Within r2SCAN+D4, monoclinic Cd5HgO6 (C2/m) (remark: doubtful: it includes the strain energy of another functional's geometry) is found to have an enthalpy of formation of -1.1 eV/atom.